First-principles data

## (110)-oriented orthorhombic Ag2O3 surface [Fdd2], film 12.1 angstroms in thickness
DFT (LDA) results
electron affinity: 6.52 eV